Task: estimate the r²SCAN+rVV10 result for the reaction O-Al(NMe2)2* + NH3 → O-Al(NH2)(NMe2)* + HNMe2 (co-reactant's ligand exchange; following O-H* + Al(NMe2)3 → O-Al(NMe2)2* + HNMe2; the grafted Al is bonded to one O and one OH of the surface) on α-cristobalite SiO2(101) with 4.9 single silanols per nm² (1.63 nm² cell) (remark: this method missed its lab check on barriers; a higher saddle may lie on the way; the path ends above the lowest product, and the step's own rise may be far lower; the saddle covers only a later part of the step).
Answer: overall barrier (largest rise from any state to a later one, desorption included) 1.93 eV